## In3P2As (I-4m2)
MS2 results
remark: doubtful: it includes the strain energy of another functional's geometry
ΔE relative to the C222 configuration: 0.430 meV/atom

## TaMoS4 (P-3m1)
optB88-vdW results
heat of formation: -1.21 eV/atom

## TaNbO$_4$ (P2$_1$/c, No. 14)
SevenNet-l3i5 (machine-learned potential) results
mean atomic volume: 12.2 Å3/atom

## Li2VNbO6 (R-3)
DFT-r2SCAN results
computed E$_g$^dir: 1.536 eV

## AsSbSeTe$_2$ (R3m, No. 160)
HSE06@PBE results
remark: doubtful: the step to a band edge, which was taken from another method's bands, may not hold here
computed VBM–CBM gap: 0.25 eV

## LiLaTi$_2$O$_6$ (I$\bar{4}$2m, No. 121), at 3 GPa
DFT-r2SCAN results
remark: doubtful
conduction-band effective mass: 0.77 mₑ

## Al$_2$InGaTeSe$_3$, isolated sheet, in-plane ε$_{xx}$ = ε$_{yy}$ = +1%
PET-OMat-S (machine-learned potential) results
energy relative to the unstrained structure: 1.569 meV/atom
mean normal membrane stress (tension positive): 0.731 N/m

## CuPt-ordered Ga$_2$PAs (R3m, No. 160), (0001) plane strained biaxially by +2.25%, remaining dimensions unchanged
PET-MAD-S 1.6 (machine-learned potential) results
lowest zone-center optical phonon frequency (negative if imaginary): 71.96 1/cm